compound	case	theory	remark	¹⁷O QCC (C_Q) [MHz]
amorphous InGaZnO₄ quenched at 270 K/ps	O atom (bonded to 3 In and 1 Ga; 3.32 Å from the defect) at interstitial H (charge -1; as H on metal; nearest metals In at 1.8 Å, In at 1.9 Å, In at 2.6 Å, Zn at 3.2 Å and In at 3.6 Å)	LAK on r2SCAN geometries	such values missed their lab check; a learned potential made the glass; usually not the lowest form at this charge	-2.50